DFT results

Ti<sub>4</sub>Mn<sub>3</sub>Cu (Pmmm)
functional: r2SCAN
mean Bader effective charge Q<sub>B</sub> of Ti: 1.08 e
mean Bader effective charge Q<sub>B</sub> of Mn: -1.02 e
mean Bader effective charge Q<sub>B</sub> of Cu: -1.24 e

EuAg<sub>4</sub>In<sub>8</sub> (I4/mmm)
functional: r2SCAN
CIELAB lightness: 89
CIELAB a*: 1
b*: 0.00
C*: 1

Tb<sub>3</sub>ONSe<sub>2</sub> (C2/m)
functional: r²SCAN shifted to the HSE06 gap
refractive index at 589 nm for light polarized at 40° to a: 2.52
RI at 589 nm (48° from the c axis): 2.59
refractive index n along [010] at λ = 589 nm: 2.61

Ta<sub>2</sub>Pt<sub>9</sub>Cu (P4/mmm)
functional: r2SCAN
C<sub>11</sub>: 361 GPa
C<sub>12</sub>: 211 GPa
C<sub>13</sub>: 215 GPa
C<sub>33</sub>: 346 GPa
C<sub>44</sub>: 130 GPa
C<sub>66</sub>: 118 GPa

C20H18OS (P21)
functional: r²SCAN+rVV10
enthalpy of formation: -0.05 eV per atom

MgFe2SnO6 (R3)
functional: r²SCAN+U
mean Bader basin volume V<sub>Bader</sub> of Mg: 4.7 Å³
mean Bader basin volume V<sub>Bader</sub> of Fe: 7.8 Å³
mean Bader basin volume V<sub>Bader</sub> of Sn: 10.0 Å³
mean Bader basin volume V<sub>Bader</sub> of O: 12.8 Å³

Zr<sub>6</sub>PdZn (I4/mmm)
functional: r2SCAN
CIELAB lightness: 83
CIELAB a*: -1
b*: 9
C*: 9

YMn2C2 (Fddd)
functional: r2SCAN
enthalpy of formation: -0.23 eV per atom

CoTaTe<sub>2</sub> (P2<sub>1</sub>/c)
functional: r²SCAN+rVV10
Re(ε) at 633 nm: 8.8
imaginary relative permittivity (2nk) at 633 nm: 14

Cu<sub>2</sub>Mg(PO<sub>4</sub>)<sub>2</sub> (P1)
functional: r²SCAN+U
energy above the convex hull: 0.0 meV atom⁻¹
theoretical density: 3.99 g cm⁻³

Na<sub>2</sub>TlCrBr<sub>6</sub> (R3)
functional: r²SCAN+U+rVV10
300 K effective density of valence-band states N<sub>V</sub>: 5e+20 per cm³
splitting between the top valence band and the next same-spin band: 0.47 eV
magnitude of the VBM offset between spin channels: 0.03 eV

Al₂Co₂Ir₂MnZr (P4̄m2)
functional: r2SCAN
distance between the nearest cobalt and aluminum atoms: 2.56 angstrom
distance between the nearest manganese and cobalt atoms: 2.56 angstrom
distance between the nearest iridium and aluminum atoms: 2.58 angstrom
distance between the nearest manganese and iridium atoms: 2.58 angstrom
distance between the nearest zirconium and iridium atoms: 2.67 angstrom

Ti<sub>8</sub>Ni<sub>3</sub>Pd (P4/mmm)
functional: r2SCAN
ω<sub>p</sub>: 4.09 eV
root-mean-square Fermi velocity: 3.83 ×10⁵ m/s
bulk resistivity × electron mean free path: 11.5 ×10⁻¹⁶ Ω m²
lowest plasma frequency ω<sub>p</sub>: 3.12 eV
largest principal value of ω<sub>p</sub>: 4.50 eV
ρλ product along the best axis: 9.59 ×10⁻¹⁶ Ω m²

KTl<sub>3</sub>In<sub>2</sub>Br<sub>6</sub> (C2/m)
functional: r²SCAN+rVV10
EFG tensor eigenvalue V<sub>zz</sub> for K: 0.12 ×10²¹ V/m²
asymmetry parameter of the electric field gradient at K: 0.79
magnitude of C<sub>Q</sub>(K): 0.175 MHz
highest K NQR frequency: 0.096 MHz
EFG tensor eigenvalue V<sub>zz</sub> for In: -0.27 ×10²¹ V/m²
asymmetry parameter of the electric field gradient at In: 0.92

C<sub>22</sub>H<sub>32</sub>CoN<sub>2</sub>O<sub>10</sub> (P1)
functional: r²SCAN+rVV10
average spin moment m<sub>s</sub> per Co site including the moments it induces: 3 μ_B

AcGaNpO<sub>6</sub> (P312)
functional: r2SCAN
energy above the convex hull: 4 meV atom⁻¹
atomization energy per atom: 6.06 eV per atom
theoretical density: 7.77 g cm⁻³
formation enthalpy with spin-orbit coupling: -3.006 eV per atom